Computed values

BaScCuSe3 (space group P21/m) / HSE06 / a-axis lattice constant 8.500 Å / b lattice parameter 4.058 Å / unit-cell parameter c 9.157 Å / ρ_calc 5.314 g/cm3 / average nearest-neighbor distance ⟨dNN⟩ 2.686 Å / conventional unit cell angle β 107.2 °
HfZrGa2 (space group I-4m2) / r2SCAN / a-axis lattice constant 3.851 Å / unit-cell parameter c 20.30 Å / ρ_calc 9.027 g/cm3 / average nearest-neighbor distance ⟨dNN⟩ 2.653 Å / shortest interatomic distance 2.520 Å
Ra2ZnBi2 (space group Ibam) / PBEsol / a-axis lattice constant 7.428 Å / b lattice parameter 14.62 Å / unit-cell parameter c 7.179 Å / ρ_calc 7.968 g/cm3 / average nearest-neighbor distance ⟨dNN⟩ 3.093 Å / shortest interatomic distance 2.850 Å
Ni3Cu3Sn2 (space group Pmmm) / PBEsol / a-axis lattice constant 3.766 Å / b lattice parameter 3.793 Å / unit-cell parameter c 7.294 Å
3R-tantalum diselenide, In_Ta, 8.33% In / r²SCAN+D3(BJ) / a-axis lattice constant 3.473 Å / unit-cell parameter c 19.36 Å / average distance from the dopant site to its 6 nearest neighbors 2.756 Å / lattice volume change on a per-atom basis 1.901 %
In4Te2SeS (space group R3m), Sn substituting for In (site 1 of 4), 1 in 16 / r²SCAN+D3(BJ) / a-axis lattice constant 4.158 Å / unit-cell parameter c 51.16 Å / average distance from the dopant site to its 4 nearest neighbors 2.895 Å / lattice volume change on a per-atom basis 0.668 %
rhombohedral LaAlO3 (space group R-3c), Be substituting for Al, 1 in 8 / r2SCAN / a-axis lattice constant 5.357 Å / unit-cell parameter c 13.06 Å / average distance from the dopant site to its 6 nearest neighbors 1.896 Å / lattice volume change on a per-atom basis -0.769 %
GeSi5C6 (space group Cm) / r²SCAN+D3(BJ) / a-axis lattice constant 11.07 Å / b lattice parameter 3.011 Å / unit-cell parameter c 9.573 Å / conventional unit cell angle β 124.1 °
Zr3S2Se4 (space group P3m1), P_S (site 2 of 2), 25% P / r²SCAN+D3(BJ) / a-axis lattice constant 3.749 Å / unit-cell parameter c 18.05 Å / average distance from the dopant site to its 3 nearest neighbors 2.604 Å / lattice volume change on a per-atom basis -0.759 %
fluorite-type platinum dialuminide, Ir_Pt, 1 in 8 / r2SCAN / a-axis lattice constant 5.899 Å / average distance from the dopant site to its 8 nearest neighbors 2.526 Å / lattice volume change on a per-atom basis -0.279 %
Zr4CN3 (space group P-1), P_C, 1 in 4 / r2SCAN / a-axis lattice constant 3.297 Å / b lattice parameter 7.366 Å / unit-cell parameter c 8.712 Å / average distance from the dopant site to its 6 nearest neighbors 2.464 Å / lattice volume change on a per-atom basis 2.657 %
AlB2-type ZrB2 (space group P6/mmm), Sb substituting for Zr, 12.5% Sb / r2SCAN / a-axis lattice constant 3.159 Å / unit-cell parameter c 3.645 Å / average distance from the dopant site to its 12 nearest neighbors 2.632 Å / lattice volume change on a per-atom basis 2.082 %
Ca2Pd4SnSi3 (space group P-4m2), As substituting for Sn, 1 in 4 / r2SCAN / a-axis lattice constant 4.234 Å / unit-cell parameter c 10.28 Å / average distance from the dopant site to its 4 nearest neighbors 2.530 Å / lattice volume change on a per-atom basis -0.699 %
Cs4HBr3 (space group Cmmm), Te substituting for Br (site 1 of 2), 16.7% Te / HSE06 (remark: doubtful) / a-axis lattice constant 10.27 Å / b lattice parameter 14.40 Å / unit-cell parameter c 5.132 Å
Ti4Ni3 (space group R-3), Mn_Ti (site 1 of 3), 1 in 16 / r2SCAN / a-axis lattice constant 11.19 Å / unit-cell parameter c 5.236 Å / average distance from the dopant site to its 14 nearest neighbors 2.716 Å / lattice volume change on a per-atom basis -1.663 %
SnAs (space group I4mm) / r2SCAN / a-axis lattice constant 3.967 Å / unit-cell parameter c 6.361 Å / ρ_calc 6.423 g/cm3 / average nearest-neighbor distance ⟨dNN⟩ 2.704 Å / shortest interatomic distance 2.704 Å